Calculated properties

clean copper (100) surface, reaction MoF6 → MoF5* + F*, 1.01 nm² cell by RPBE//r²SCAN+rVV10 (remark: not checked against measurements) → energy change of reaction from isolated reactants to adsorbed products 0.73 eV
clean tungsten (110) surface, reaction Hf(NMe2)4 → C8H23HfN4* + H* (by C-H scission; Hf(NMe2)4 = tetrakis(dimethylamido)hafnium) at a full inhibitor layer of p-toluidine (bound by toluidine → C7H8N* + ½ H2; 2.0 per nm²), 1.48 nm² cell by optB88-vdW//r²SCAN+rVV10 (remark: not checked against measurements; the inhibitors move aside, over an unknown barrier) → energy change of reaction from isolated reactants to adsorbed products 0.24 eV
the reaction SiBr3I* → SiBr3* + I* on Si-terminated NbSi2(10-12) by rev-vdW-DF2 (remark: not checked against measurements) → reaction energy relative to isolated adsorbed species, without coadsorbate interactions -1.57 eV
loss of one I atom from adsorbed SiCl2I to the Ni/Si-terminated NiSi(111) surface, leaving SiCl2* and I* by RPBE//rev-vdW-DF2 (remark: not checked against measurements) → reaction energy relative to isolated adsorbed species, without coadsorbate interactions -0.73 eV
amorphous SiO2 surface bearing 4.1 OH groups per nm², reaction O-H* + HfCpCl3 → O-HfCl3* + CpH (HfCpCl3 = trichloro(cyclopentadienyl)hafnium) at a full inhibitor layer of bis(dimethylamino)dimethylsilane (bound by SiMe2(NMe2)2 + H* → SiC4H12N* + C2H7N; 2.1 per nm²), 1.45 nm² cell by HSE06-D3(BJ)//r²SCAN+rVV10 (remark: not checked against measurements; one patch of a glass that a learned potential made; the separated products may be too high; the slab has a lower form) → ΔE_rxn (separated reactants → separated products) 0.53 eV
clean ruthenium (0001) surface, reaction HexSH → C6H13S* + H* (by C-H scission; HexSH = hexanethiol), 1.01 nm² cell by rev-vdW-DF2//r²SCAN+rVV10 (remark: not checked against measurements) → reaction energy before product desorption, relative to the separated reactants, with the surface annealed -2.19 eV
AlHCl2(a) → AlCl2(a) + H(a) on the Ir(111) facet by RPBE//rev-vdW-DF2 (remark: this method puts whole depositions too far uphill; a bond is so stretched that an adsorbate may be little more than its pieces) → reaction energy relative to isolated adsorbed species, without coadsorbate interactions 0.09 eV
porous low-k organosilicate glass (SiCOH) with two methyl groups per three Si atoms (simulated as Si27C18O45H54), reaction Si-CH3 + H2 → Si-H + CH4 of one molecule with one Si-CH3 bond, at one 1.84 Å bond picked as typical, with the attacked Si bonded to 3 O and 1 C, and the leaving C to 3 H and 1 Si at angles of 111°, 111° and 112° to the bond by r²SCAN on r²SCAN+rVV10 geometries (remark: the same calculation in r2SCAN+rVV10 missed its lab check on reaction energies; the glass is a bond-switching model) → reaction energy E_rxn (w.r.t. the isolated molecule and bare glass, by-product outgassed, negative if downhill) -0.14 eV
clean Si(001)-(2×1) surface with rebonded SB step edges, reaction SbH3(g) → SbH2* + H* (dissociative adsorption) at two neighbouring rebonded atoms at a step's foot (bare Si and bare Si), 4.73 nm² cell by HSE06-D3(BJ)//r²SCAN+rVV10 (remark: not checked against measurements; a structure isn't fully relaxed; the steps were kept buckled, though a level form with spins is lower in some methods) → reaction energy relative to the separated reactants -2.93 eV
the reaction CHC* + O* → C2* + OH* on Mo(111) by RPBE//rev-vdW-DF2 (remark: not checked against measurements) → reaction energy relative to isolated adsorbed species, without coadsorbate interactions 0.08 eV
phosphosilicate glass with one P to eight Si (modelled as Si32P4O74), reaction Si-O + H2O → Si-OH + H-O of one molecule with one Si-O bond, at one 1.62 Å bond picked for a low transition state, with the attacked Si bonded to 4 O, and the leaving O to 2 Si at an angle of 132° to the bond by r²SCAN+rVV10 (remark: this method missed its lab check on reaction energies; the glass is a bond-switching model) → energy of reaction from the separated gas molecule and glass, negative when energetically favored -0.45 eV
loss of one Br atom from adsorbed HfBr3 to the Hf/N-terminated HfN(100) surface, leaving HfBr2* and Br* by rev-vdW-DF2 (remark: this method puts whole depositions too far uphill; the program warned about an electronic state) → reaction energy relative to isolated adsorbed species, without coadsorbate interactions -0.12 eV
amorphous Hf2Si2O5N2, reaction Si-O + H2O → Si-OH + H-O of one molecule with one Si-O bond, at one 1.64 Å bond picked for a low transition state, with the attacked Si bonded to 3 O and 1 N, and the leaving O to 1 Si and 2 Hf at angles of 90° and 138° to the bond by r²SCAN on r²SCAN+rVV10 geometries (remark: the same calculation in r2SCAN+rVV10 missed its lab check on reaction energies; a learned potential made the glass; other bonds change too; the search is unsure in glasses with a metal; the attacked bond doesn't fully break) → energy of reaction from the separated gas molecule and glass, negative when energetically favored -0.23 eV
*SiF3CH3 → *CH3 + *SiF3 on the Si-terminated (112) facet of tetragonal-phase MoSi2 by rev-vdW-DF2 (remark: not checked against measurements) → reaction energy relative to isolated adsorbed species, without coadsorbate interactions -0.83 eV
reaction RhO(MeCp)* → RhO* + (MeCp)* on Rh(211) by optB88-vdW//rev-vdW-DF2 (remark: this method puts whole depositions too far uphill) → reaction energy relative to isolated adsorbed species, without coadsorbate interactions -0.52 eV
hydrogenated a-SiCN containing 39 atom % H (Si36N22C28H54 supercell), reaction Si-H + HCl → Si-Cl + H2 of one molecule with one Si-H bond, at one 1.5 Å bond picked for a low transition state, with the attacked Si bonded to 1 H, 2 N and 1 C, and the leaving H to 1 Si by rev-vdW-DF2 on r²SCAN+rVV10 geometries (remark: the same calculation in r2SCAN+rVV10 missed its lab check on reaction energies; the glass is a bond-switching model) → reaction energy E_rxn (w.r.t. the isolated molecule and bare glass, by-product outgassed, negative if downhill) -0.82 eV